DFT results

1. Pb$_2$SeO$_4$F$_2$ [C2/c, no. 15]: SevenNet-0 (machine-learned potential) formation enthalpy -1.44 eV per atom
2. BaLu2O4 [Fd-3m]: hybrid DFT (HSE06) formation enthalpy -3.37 eV per atom
3. CrGaSe$_3$ [P2$_1$/m, no. 11]: hybrid DFT (HSE06) (remark: doubtful: it includes the strain energy of another functional's geometry) formation enthalpy -0.75 eV per atom
4. Sr$_2$CaO$_3$ [P-3m1, no. 164]: DFT-PBEsol formation enthalpy -2.87 eV per atom
5. Ba$_3$In$_2$Sb$_4$ [C2/m, no. 12]: DFT (r2SCAN) formation enthalpy -0.93 eV per atom
6. Y$_4$Ni$_3$RuGa [Cm, no. 8]: DFT (r2SCAN) formation enthalpy -0.48 eV per atom
7. AgLiCdSiS4 [I-4]: hybrid DFT (HSE06) formation enthalpy -0.82 eV per atom
8. Rb4Na2BiAs [C2/m]: DFT (r2SCAN) formation enthalpy -0.48 eV per atom
9. Si2OSe3 [C2/m]: BEEF-vdW (remark: doubtful: it includes the strain energy of another functional's geometry) formation enthalpy -0.87 eV per atom
10. AuAgIn [P4/nmm]: DFT-PBEsol formation enthalpy -0.11 eV per atom
11. Ga$_2$Sn$_2$Bi [I4/mmm, no. 139]: r²SCAN+rVV10 (remark: doubtful: it includes the strain energy of another functional's geometry) formation enthalpy 0.16 eV per atom
12. Zr$_2$TaGe$_6$ [C222, no. 21]: hybrid DFT (HSE06) (remark: doubtful: it includes the strain energy of another functional's geometry) formation enthalpy -0.48 eV per atom
13. Hf$_4$Ni$_4$Bi$_3$Sb [Fmm2, no. 42]: N12 (remark: doubtful: it includes the strain energy of another functional's geometry) formation enthalpy -0.43 eV per atom
14. HfMnAu$_4$ [P4/mmm, no. 123]: hybrid DFT (HSE06) (remark: doubtful: it includes the strain energy of another functional's geometry) formation enthalpy -0.44 eV per atom
15. Ag2HgSnS3Te [Cm]: r²SCAN+D3(BJ)-ATM+SOC (remark: doubtful: it includes the strain energy of another functional's geometry) formation enthalpy -0.29 eV per atom
16. CaSn$_2$ [R-3m, no. 166]: DFT (LDA) (remark: doubtful: it includes the strain energy of another functional's geometry) formation enthalpy -0.54 eV per atom
17. BaCuSi [P4/nmm, no. 129]: DFT-PBEsol formation enthalpy -0.32 eV per atom
18. ordered InAs$_{0.25}$Sb$_{0.75}$ [C2/m, no. 12]: DFT-PBEsol formation enthalpy -0.01 eV per atom
19. PtPd2Ge4 [R-3m]: DFT-PBEsol formation enthalpy -0.36 eV per atom
20. Zr$_3$Au [P4/mmm, no. 123]: MS-B86bl (remark: doubtful: it includes the strain energy of another functional's geometry) formation enthalpy -0.36 eV per atom
21. Ta$_2$RuCoSi$_2$ [R-3m, no. 166]: DFT (LDA) (remark: doubtful: it includes the strain energy of another functional's geometry) formation enthalpy -0.17 eV per atom
22. CoPt4 [I4/m]: hybrid DFT (HSE06) (remark: doubtful: it includes the strain energy of another functional's geometry) formation enthalpy -0.27 eV per atom
23. ordered Mg$_{0.25}$Hg$_{0.25}$Zn$_{0.5}$Te [I-4, no. 82]: PET-MAD-S 1.6+D3(BJ) (machine-learned potential) formation enthalpy -0.59 eV per atom
24. BaSr$_4$Ta$_4$O$_{15}$ [P3m1, no. 156]: hybrid DFT (HSE06) formation enthalpy -3.16 eV per atom